Calculated properties

amorphous InGaZnO4 (cooled at 3 K/ps), H atom (neighbours Ga at 1.62 Å (which has 3 O), Zn at 1.96 Å (4 O); nearest O at 2.50 and 2.75 Å) at an O vacancy holding one H (charge 0; as H on metal; the missing O was bonded to 1 In, 1 Ga and 2 Zn; nearest metals Ga at 2.0 Å, In at 2.1 Å, Zn at 2.1 Å, Ga at 2.9 Å and Zn at 3.3 Å) by LAK on r2SCAN geometries (remark: not checked against measurements; a learned potential made the glass; this form is never the stable one in HSE06) → A_iso(¹H) 37.7 MHz, principal value of A(¹H) with the smallest magnitude 33.6 MHz, middle eigenvalue of the ¹H hyperfine matrix (ordered by magnitude) 35.8 MHz, ¹H hyperfine coupling tensor principal component (largest in magnitude) 43.8 MHz
Si(110) with a single hydrogen atom chemisorbed on each first-layer silicon atom, etch step (*Si)(*SiH)2Si• + Br2(g) → (*Si)(*SiH)2SiBr + Br(g) (the dangling bond taking Br from Br2), 1.25 nm² surface cell by r2SCAN+rVV10 → newly formed Si–Br bond distance in the product state 2.26 Å
gallium zinc oxide (amorphous, 1 Ga per 5 Zn), Zn atom (bonded to 3 O; to 4 O without the defect; 2.60 Å from the defect) at an O vacancy (charge +2; the missing O was bonded to 2 Ga and 1 Zn; nearest metals Ga at 2.1 Å, Zn at 2.6 Å, Zn at 3.0 Å, Ga at 3.3 Å and Zn at 3.4 Å) by DFT-r2SCAN (remark: not checked against measurements; a learned potential made the glass; without the cell's charged background, about 0.2 eV higher per unit of positive charge; with the core hole its sign may differ) → Zn 1s XPS binding energy shift (initial-state approximation) referenced to the mean of all Zn sites in the defect-free film 0.99 eV, ΔE_B(Zn 1s, initial state) with respect to the same site in the defect-free cell 1.07 eV
SiO₂ layer on the 4H-SiC(11̄00) surface, C atom (bonded to 4 Si at 1.84 to 1.92 Å; 3.1 Å from the defect's centre; 1.9 Å into the 4H-SiC from the interface) at a C vacancy (charge +2; 3.7 Å into the 4H-SiC from the interface) in a stack by r2SCAN ΔSCF on HSE06 geometries (remark: atoms' shifts narrowly missed their lab check; one small model of the interface) → C 1s CLS vs. the same atom with the defect absent 1.09 eV
α-cristobalite SiO2(101) with 4.9 single silanols per nm², band of the skeletal bend at CH bonded to two C and Hf (mixed with the skeletal bend at C bonded to three C and Hf; Hf-C stretch of C bonded to three C and Hf; the 3rd highest in wavenumber of 3 such; 2 modes per cell) at the reacting site after the step O-H* + Hf(MeCp)2Me(OMe) → O-Hf(MeCp)2Me* + MeOH, 1.6 nm² cell by DFT-PBEsol (remark: such values missed their lab check in r2SCAN+rVV10; the product may have lower forms) → harmonic band position averaged over modes with intensities as weights 353 cm-1
SnO₂ (P42/mnm) heavily doped with I to 1.1×10²¹ cm⁻³ (2.08% substitution of O), neutral dopant array, unrelaxed cell (undoped r2SCAN lattice), site symmetry m, SOC off by LAK on r2SCAN geometries (remark: not checked against measurements; another form is close in energy, and other methods may prefer it) → calculated average position of the impurity-derived gap band with respect to the valence band top 0.23 eV, calculated in-gap impurity band minimum (energy above the VBM) 0.08 eV, calculated upper limit of the impurity-induced band of gap states above the valence band maximum (VBM) 0.39 eV, electron occupancy of the impurity band in the bandgap 100 %, I contribution to the impurity band in the band gap 25 %, proportion of the impurity-induced gap states on the iodine atom's nearest neighbours 5 %
the reaction HCO* → CO* + H* on Rh(100) by r2SCAN+rVV10//rev-vdW-DF2 (remark: not checked against measurements) → Δ_rE for separately adsorbed species -0.66 eV
Si(SiH₃)(OH)₂-H + H₂O₂ + F⁻ reaction in water oxidizing the Si-H bond (silicon cluster model), nonconcerted oxidation, 3 additional explicit H₂O, 1 M preformed etchant complex by DLPNO-CCSD(T)/CBS//B3LYP-D4 plus ωB97M-V/SMD solvation (remark: this method missed its lab check; the change with temperature is unreliable) → per-bond log10 TST rate (rate in s⁻¹) for 1 M preassociated etchant at T = 80 °C -2.3
the reaction HfF4* → HfF3* + F* on Hf/N-terminated HfN(100) by r2SCAN+rVV10//rev-vdW-DF2 (remark: the same calculation in rev-vdW-DF2 missed its lab check) → activation energy from the adsorbed reactant 1.29 eV, transition-state energy relative to the gas-phase reactant -2.70 eV
SiMe3(NMe2) adsorbed on chlorinated α-Al2O3(0001), with 5.1 terminal Cl and 5.1 bridging OH per nm², intact molecule, surface coverage 0.73 nm^-2 by RPBE-D3//r2SCAN+rVV10 (remark: not checked against measurements) → adsorption energy E_ads (negative = exothermic) -0.34 eV
F-precovered Mo(321) (10.8 F per nm²) with adsorbed Al(CH₃)₃, surface cell area 1.11 nm² by r2SCAN+rVV10//rev-vdW-DF2 (remark: the same calculation in rev-vdW-DF2 missed its lab check on clean surfaces; a pose with a barely broken bond is lower; an adsorbed state may be short-lived; it may split as it lands) → E_ads (negative if bound) -0.80 eV
bare (111)-oriented aluminum surface, Si atom (bonded to Cl and Si, and to Al of the surface) of intact adsorbed Si2Cl6, adsorbed at an areal density of 0.91/nm² by RPBE ΔSCF on r2SCAN+rVV10 geometries (remark: not checked against measurements; partly dissociated, with a bond stretched by over 18%; at best metastable, as a reacted form is lower) → Si 2p3/2 binding energy shift with respect to Si bound to 3 Cl and another Si in gaseous Si₂Cl₆ (adsorbate-free surface's work function added) -3.96 eV
wurtzite CdS (P63mc) with Br on 6.25% of the S sites (1.2×10²¹ cm⁻³), periodic array of neutral dopants, at the undoped r2SCAN+rVV10 lattice, no spin-orbit coupling by HSE06 on r2SCAN geometries (remark: not checked against measurements) → ε_F − ε_c for rigid undoped-host bands at matched electron concentration 1.377 eV, g(E_F) of the undoped host in the rigid-band model at equal electron concentration 2.2e+21 per eV per cm³
monoclinic HfO₂, Al_Hf-Al_Hf, charge -1, spin 1/2, about C1 symmetry, nucleus: Al with 6 O at 1.87 to 2.03 Å, part of the defect, 1.92 Å from the atom with the most spin by DD-PBE0 on HSE06 geometries (remark: this charge is never the stable one; the isotropic part lacks core polarization) → isotropic ²⁷Al HFCC -20.2 MHz, axial part b of the aluminum-27 hyperfine interaction (A∥ = A_iso + 2b) 1.03 MHz
isolated Hf adatom at the A step of stepped Ru(0001) (square microfacet) by r2SCAN+rVV10 (remark: this method missed its lab check on metal adatoms; the slab's magnetism may be an artefact) → adsorption energy at the step foot, relative to the free atom (negative = bound) -8.493 eV
4H-SiC(0001), with one OH on each top Si atom, W atom (in F5W; bonded to 5 F, and to O of the surface) of the adsorbed product of the step O-H* + WF6 → O-WF5* + HF, coverage 1.02 per nm² by HSE06 ΔSCF on r2SCAN+rVV10 geometries (remark: its lab check passed, but had no case like this; an idealized termination; its calibration, in a metal, may not carry over; the product may have lower forms; less sure, as electrons probably drifted into a level that the hole pulls down; functionals disagree widely; less sure for a transition metal in a compound) → W 4f7/2 core ionization energy (relative to the vacuum level of the surface with no adsorbate, calibrated using one experimental peak) 42.43 eV
ordered Hf₀.₅Zr₀.₅O₂ in Pc, no. 7, N_O-Y_Zr, polar orthorhombic phase, Hf and Zr in alternate (001) planes, charge +1, spin 1/2, on the O site with 2 Hf and 1 Zr at a mean 2.11 Å, about C1 symmetry, nucleus: Zr with 7 O at 1.99 to 2.26 Å, 2.99 Å from the atom with the most spin by PBEsol on HSE06 geometries → quadrupolar coupling constant of ⁹¹Zr -34.6 MHz, Voronoi atomic spin population ρ 0.004 electrons
wurtzite AlN in P63mc, Y on Al's site next to interstitial N, charge +2, spin 1/2, about C1 symmetry, nucleus: Al with 4 N at 1.82 to 1.96 Å, 2.79 Å from the atom with the most spin by r2SCAN on HSE06 geometries → ²⁷Al C_Q 18.3 MHz, Voronoi atomic spin population ρ 0.028 electrons
MgAl₂O₄ spinel, point defect Zr_Mg by DFT-HSE06 → PL band width W(300 K) for hole capture by the +1 state 0.81 eV
ZB GaAs, B_Ga-O_As, charge +1, Cs symmetry, local vibrational mode: the 2nd highest of 4 by DFT-r2SCAN (remark: the structure may be metastable in r2SCAN) → harmonic ¹⁶O → ¹⁸O isotope shift for the defect O atom -1.6 cm-1, change in harmonic wavenumber when the defect's boron-11 atom is replaced by boron-10 22.6 cm-1
indium gallium oxide (amorphous, 1 In per 5 Ga), O atom (bonded to 1 In and 2 Ga; 3.43 Å from the defect) at an O vacancy holding one H (charge -1; as H on metal; the missing O was bonded to 1 In and 2 Ga; nearest metals Ga at 1.6 Å, Ga at 2.0 Å, In at 2.2 Å, Ga at 3.3 Å and Ga at 3.3 Å) by DFT-r2SCAN (remark: not checked against measurements; a learned potential made the glass; metals trap two of the electrons, and in HSE06 such forms are almost never as stable as charge +1; without the cell's charged background, about 0.2 eV higher per unit of positive charge; with the core hole its sign may differ) → O 1s XPS binding energy shift (initial-state approximation) referenced to the mean of all O sites in the defect-free film -0.43 eV, ΔE_B(O 1s, initial state) with respect to the same site in the defect-free cell -0.25 eV
the reaction PtCl2(CO)2* + H* → PtCl(CO)2* + HCl* on Si-terminated PtSi(011) (axes b < a < c) precovered with 2.5 H per nm², 1.58 nm² cell by RPBE//rev-vdW-DF2 (remark: the barrier may be too high, as the path starts above the reactants' lowest state; the clean surface's value is doubtful) → ΔE_a,app (covered − clean), with gas-phase reference states 0.24 eV
a single Mn adatom on Zn(0001) by r2SCAN+rVV10 (remark: this method missed its lab check on metal adatoms; functionals disagree on its spin) → adsorption energy referenced to the isolated gas-phase atom (negative if bound) -1.390 eV
amorphous Ga-Zn oxide (Ga:Zn = 1:2), Ga atom (neighbours O at 1.83, 1.85, 1.87 and 1.92 Å; nearest metal Ga at 3.13 Å; 2.21 Å from the defect) at interstitial H (charge +1; as a hydroxyl; nearest metals Ga at 2.2 Å, Ga at 2.4 Å, Zn at 2.5 Å, Zn at 2.7 Å and Zn at 2.9 Å) by r2SCAN ΔSCF (remark: not checked against measurements; a learned potential made the glass; without the cell's charged background, about 0.2 eV higher per unit of positive charge) → Ga 2p BE shift vs. mean Ga BE of the defect-free film 0.38 eV